Simulation summary

## CuAuHg (F-43m)
r2SCAN+rVV10 results
shear modulus: 11 GPa
Young's modulus: 32 GPa

## TlCuTeS3 (P213)
r2SCAN+rVV10 results
shear modulus: 6 GPa
Young's modulus: 16 GPa

## Mg2GeSiN4 (Pmn21)
r²SCAN results
shear modulus: 93 GPa
Young's modulus: 236 GPa

## γ-CoV2O6
r2SCAN+U results
shear modulus: 55 GPa
Young's modulus: 140 GPa

## Tl2AlGe4BO12 (I-4)
r²SCAN results
shear modulus: 25.1 GPa
Young's modulus: 65 GPa

## Sr2In3GaAs4 (P3m1)
r²SCAN results
shear modulus: 34 GPa
Young's modulus: 84 GPa

## Bi3Rh3O11 (Pn-3)
r²SCAN results
shear modulus: 66 GPa
Young's modulus: 174 GPa

## SnAs2 (Pnnm)
r²SCAN results
shear modulus: 23 GPa
Young's modulus: 61 GPa

## Ca2YC6 (Immm)
r²SCAN results
shear modulus: 36 GPa
Young's modulus: 93 GPa

## SrCu10O6 (Pnna)
r2SCAN+U results
shear modulus: 11 GPa
Young's modulus: 30 GPa

## Cu2HgO4 (I41/a)
r2SCAN+U results
shear modulus: 43 GPa
Young's modulus: 118 GPa

## CaZnNI (Pbca)
r2SCAN+rVV10 results
shear modulus: 15 GPa
Young's modulus: 41 GPa

## Ra2YBiO6 (Fm-3m)
r²SCAN results
shear modulus: 76 GPa
Young's modulus: 191 GPa

## Li3Hf2TaIr2PtGa2Si (Cm)
r²SCAN results
shear modulus: 84 GPa
Young's modulus: 216 GPa

## CsNdW2O8 (C2/c)
r²SCAN results
shear modulus: 46 GPa
Young's modulus: 119 GPa

## GeV2O7 (C2/c)
r2SCAN+U results
shear modulus: 93 GPa
Young's modulus: 236 GPa